Calculations on a (010)-oriented surface of Fe2O7P2 [P21/c, No. 14] (4.9 Å thick layer) with r2SCAN+rVV10 yield a surface energy σ of 0.83 J m⁻².
With r²SCAN, we obtain for a (10-10)-oriented surface of Ba7CaSr4 [P-3m1, No. 164] (5.8 Å thick layer) a surface energy σ of 0.41 J m⁻².
Calculations on a (11-20)-oriented surface of Cl2KTl [R3m, No. 160] (8.7 Å thick layer) with HSE06 yield a surface energy σ of 0.16 J m⁻².
Calculations on the (11-20) surface of Mg2Cd2S3Te [R3m] (8.4 Å film) with MACE-MPA-0 (machine-learned potential) yield a surface energy σ of 0.30 J m⁻².
With HSE06, we obtain for a (001)-oriented surface of Rh2W [I41/amd, No. 141] (5.7 Å thick layer) (remark: doubtful: it includes the strain energy of another functional's geometry) a surface energy σ of 3.69 J m⁻².
Calculations on a (10-10)-oriented surface of InSb2Ti6 [P-62m, No. 189] (12.5 Å thick layer) with r²SCAN yield a surface energy σ of 1.68 J m⁻².
Calculations on the (110) surface of Hf3TaMn4 [P4/mmm] (6.6 Å film) with PET-OMat-S (machine-learned potential) yield a surface energy σ of 2.07 J m⁻².
With PBEsol, we obtain for a (010)-oriented surface of AlInSe2 [P-1, No. 2] (10.1 Å thick layer) a surface energy σ of 0.17 J m⁻².
With SevenNet-l3i5 (machine-learned potential), we obtain for the (010) surface of Ga2O3 [Pbcn] (5.0 Å film) a surface energy σ of 1.25 J m⁻².
Calculations on a (110)-oriented surface of Mo2Ti [I4/mmm, No. 139] (8.8 Å thick layer) with PBEsol yield a surface energy σ of 2.71 J m⁻².
With HSE06, we obtain for the (100) surface of SrNiAs2 [Cmcm] (8.7 Å film) (remark: doubtful: it includes the strain energy of another functional's geometry) a surface energy σ of 0.82 J m⁻².
With PET-OMat-S (machine-learned potential), we obtain for a (10-10)-oriented surface of AuCa6Sb2 [P-62m, No. 189] (7.1 Å thick layer) a surface energy σ of 0.47 J m⁻².
With MACE-MPA-0 (machine-learned potential), we obtain for the (010) surface of Sr2PtZn [P21/m] (8.8 Å film) a surface energy σ of 0.56 J m⁻².
Calculations on a (10-10)-oriented surface of AsMgRu [P-62m, No. 189] (11.6 Å thick layer) with HSE06 (remark: doubtful: it includes the strain energy of another functional's geometry) yield a surface energy σ of 1.54 J m⁻².
With LDA, we obtain for a (010)-oriented surface of CdFHO [Pmn21, No. 31] (11.0 Å thick layer) a surface energy σ of 0.48 J m⁻².
Calculations on a (001)-oriented surface of AlFe [Imma, No. 74] (12.3 Å thick layer) with HSE06 (remark: doubtful: it includes the strain energy of another functional's geometry) yield a surface energy σ of 1.26 J m⁻².